Simulation summary

Ga₂Sn [P6₃/mmc, #194] / revTPSS / E_form: -0.02 eV/atom
Pt₂Ga₃ [P3̄m1, #164] / GGA-PBEsol / E_form: -0.63 eV/atom
TaNb₂PO₁₀ [Pm, #6] / GGA-PBEsol / E_form: -2.43 eV/atom
HfZr4S5Se5 [P3m1] / r²SCAN (remark: doubtful: it includes the strain energy of another functional's geometry) / E_form: -1.67 eV/atom
Ti3Hf2W3Si8 [Pmm2] / r²SCAN (remark: doubtful: it includes the strain energy of another functional's geometry) / E_form: -0.25 eV/atom
Na₆PBi [P6̄m2, #187] / PET-MAD-S 1.6 (machine-learned potential) / E_form: -0.46 eV/atom
Ni₃Cu₃Sn₂ [Pmm2, #25] / vdW-DF (remark: doubtful: it includes the strain energy of another functional's geometry) / E_form: 0.08 eV/atom
NbWB₄ [P6̄m2, #187] / GGA-PBE / E_form: -0.51 eV/atom
Zn₂InScO₅ [P6₃/mmc, #194] / GGA-PBEsol / E_form: -2.07 eV/atom
GST124 (GeSb₂Te₄) [I4̄m2, #119] / GGA-PBEsol / E_form: 0.00 eV/atom; vs experiment: GeSb2Te4 (layered tetradymite-like, R-3m): formation enthalpy = -79.14 kJ/mol (298 K, silver-saturated, extrapolated from 455-505 K, EMF of galvanic cells)
PbCdSnTe₃ [Cm, #8] / r²SCAN (remark: doubtful: it includes the strain energy of another functional's geometry) / E_form: -0.38 eV/atom
YHfFe₂Co₂ [Imm2, #44] / MACE-MPA-0 (machine-learned potential) / E_form: -0.21 eV/atom